DFT results

InGaZnO₄ in the amorphous phase, O atom (bonded to 1 In and 2 Ga; 2.82 Å from the defect) at an O vacancy holding one H (charge -1; as H on metal; the missing O was bonded to 3 In and 1 Zn; nearest metals In at 2.1 Å, Zn at 2.3 Å, In at 2.5 Å, In at 2.8 Å and Ga at 3.0 Å) / r2SCAN (remark: not checked against measurements; a learned potential made the glass; it may ionize in a larger cell; metals trap two of the electrons, and in HSE06 such forms are almost never as stable as charge +1; includes a lasting rearrangement of the glass; without the cell's charged background, about 0.2 eV higher per unit of positive charge; with the core hole its sign may differ) / O 1s binding energy shift in the initial-state approximation, relative to the O mean in the pristine film: 0.25 eV / change in the atom's initial-state O 1s binding energy on introducing the defect: 0.13 eV